compound, system, theory, remark, result
the reaction Ru(C2H5)Cp(CO)2* → Ru(C2H5)Cp(CO)* + CO* on Ru(10-15) precovered with 11.8 H per nm², 1.69 nm² cell, optB88-vdW//rev-vdW-DF2, the same calculation in rev-vdW-DF2 missed its lab check on clean surfaces' barriers; the saddle has no imaginary mode on a rigid slab, "transition-state energy relative to the adsorbed reactant 0.24 eV; transition-state level on the energy profile, with the gas-phase reactant as zero -1.65 eV"
bare Ir(111), "ordered monolayer of the phosphonic acid C12H27O3P (R-PO(OH)2 → RPO3* + H2, R = dodecyl), 3.93 molecules per nm², 1 per cell", BEEF-vdW on rev-vdW-DF2 geometries, this kind of calculation missed its lab check; such changes were mostly too negative, WF shift vs. uncoated substrate -1.49 eV
O_i point defect near the interface of a-Al2O3 on a-InGa3Zn2O8, "charge-dependent bonding (+1: 1 Al + 1 O, -2: 4 Al), 3.6 Å within a-Al2O3 from interface 1", HSE06, one site in one model, "total spin magnetization in charge state -2 0.00 Bohr magnetons; O–Al bond length, the shortest bond of the O atom, in charge state -2 1.773 Å; intrinsic atomic orbital charge, O atom, q = -2 -0.87 e"
amorphous In-Ga-O with In:Ga = 3:1, "O atom (neighbours In at 2.14 Å (which has 4 O), In at 2.21 Å (6 O), In at 2.27 Å (5 O), In at 2.27 Å (6 O); 2.16 Å from the defect) at an O vacancy (charge +2; the missing O was bonded to 3 In and 1 Ga; nearest metals In at 2.1 Å, In at 2.2 Å, In at 2.6 Å, Ga at 2.6 Å and In at 3.6 Å), broadened by 1 eV, energy scale aligned to the experimental peak of ZnO", LAK with a full core hole on r2SCAN geometries, such values missed their lab check; a learned potential made the glass, onset energy of the oxygen K-edge NEXAFS spectrum at the 0.25 Mb level 531.84 eV; spectral centroid Ec of the oxygen K-edge absorption in the range 528 to 548 eV 537.79 eV; O K-edge NEXAFS peak position (1st of 2) 533.6 eV; O K-edge photoabsorption peak location (no. 2 of 2) 537.0 eV